DFT results

* TiZnIn2 in P4/mmm: r²SCAN (remark: doubtful: differences from other cells or methods may come from unequal k-meshes, smearings or other settings) lowest optical phonon at the zone centre (negative if imaginary) 98.28 cm⁻¹
* CsLiCu2Br4 in I222: GGA-PBEsol lowest optical phonon at the zone centre (negative if imaginary) 14.77 cm⁻¹, mean electronic relative permittivity 3.350, long-wavelength refractive index (mean over directions) 1.830
* Pb2Sn2ZnTe5 in P3m1: GGA-PBEsol lowest optical phonon at the zone centre (negative if imaginary) 24.16 cm⁻¹
* NaCu3O2 in P2: r²SCAN lowest optical phonon at the zone centre (negative if imaginary) 35.89 cm⁻¹